{"formula": "Bi2Au2K3Cs", "sg": "Pm, #6", "xc": "PBEsol", "remark": "doubtful", "relative permittivity εr (electronic contribution, averaged over directions)": 9.099, "static refractive index n(0) averaged over directions": 3.016}
{"formula": "Hf2N2Te", "sg": "Immm, #71", "xc": "PBEsol", "remark": "doubtful", "relative permittivity εr (electronic contribution, averaged over directions)": 10.10, "static refractive index n(0) averaged over directions": 3.178}
{"formula": "RuCa2H6", "sg": "Fm-3m, #225", "xc": "PBEsol", "relative permittivity εr (electronic contribution, averaged over directions)": 4.837, "static refractive index n(0) averaged over directions": 2.199, "extraordinary minus ordinary refractive index": 0.000}
{"formula": "dimagnesium silicate", "sg": "Cmc2_1, #36", "case": "external pressure of 20 GPa", "xc": "r2SCAN+D3(BJ)", "relative permittivity εr (electronic contribution, averaged over directions)": 3.030, "static refractive index n(0) averaged over directions": 1.741, "experiment": "Mg2SiO4 (forsterite) at ambient pressure: refractive index = 1.65 (at 589 nm, mean of principal indices)"}